* CpNiNO/CH3CH(CH3)OH thermal ALD process for Ni on a Ni(111) surface, doses: 10 Pa for 2 s then 100 Pa for 10 s, with 5 s purges: a mean-field microkinetic model on RPBE//rev-vdW-DF2 (worse than guessing on published processes) (remark: this model missed its lab check; the model has no sink for the precursor's carbon, so any that stays limits growth; no growth of Ni, with solid C favoured; that may be false, as this functional puts deposition too far uphill) net Ni growth per cycle (100 °C) 0.00 atoms/nm², net Ni growth per cycle (200 °C) 0.00 atoms/nm², net Ni growth per cycle (300 °C) 0.00 atoms/nm²
* plasma-free ALD of NiSi on Ni/Si-terminated NiSi(111) using Ni(EtCp)₂ followed by SiH4, doses: 10 Pa for 2 s then 100 Pa for 10 s, with 5 s purges: a mean-field microkinetic model on RPBE//rev-vdW-DF2 (worse than guessing on published processes) (remark: this model missed its lab check; growth from the precursor alone may be false; the model has no sink for the precursor's carbon, so any that stays limits growth; no growth of NiSi; that may be false, as this functional puts deposition too far uphill) net Ni growth per cycle (100 °C) 0.00 atoms/nm², net Si growth per cycle (100 °C) 0.00 atoms/nm², net Ni growth per cycle (300 °C) 0.00 atoms/nm², net Si growth per cycle (300 °C) 0.044 atoms/nm², net Ni growth per cycle (400 °C) 0.00 atoms/nm², net Si growth per cycle (400 °C) 0.00 atoms/nm²